First-principles data

optB88-vdW//rev-vdW-DF2 run on step in which adsorbed Rh(CH2CHCH2)3 and adsorbed O react to give adsorbed Rh(CH2CHCH2)2(CH2CHCH) and adsorbed OH on Rh(111) (remark: this method puts whole depositions too far uphill) finished: ΔE_r (each adsorbed species calculated separately) = -1.50 eV
r2SCAN run on ScAl7N8 (space group Cm), interstitial K, an ordered alloy (remark: a lower state may be missing) finished: unpaired electron count at charge +1 = 0.0, unpaired electron count at charge 0 = 1
r2SCAN run on beta-Si3N4 (space group P63/m), Mg on Si's site next to Si on N's site, charge +3, on the N site with 3 Si at 1.73 to 1.74 Å (remark: the vacancy's electrons may be shared out unevenly) finished: net atomic charge from Bader analysis for one N atom 4.5 Å from the center of the defect = -2.34 e
r2SCAN+rVV10 run on BN (boron nitride) (space group No. 194), layered hexagonal structure, in tension along [10-10], other stresses relaxed finished: d(B–N) of the most stretched bond at tensile strain ε = 0% = 1.443 Å, d(B–N) of the most stretched bond at tensile strain ε = 1% = 1.454 Å, d(B–N) of the most stretched bond at tensile strain ε = 2.5% = 1.471 Å, d(B–N) of the most stretched bond at tensile strain ε = 5% = 1.505 Å, d(B–N) of the most stretched bond at tensile strain ε = 7.5% = 1.541 Å, d(B–N) of the most stretched bond at tensile strain ε = 10% = 1.584 Å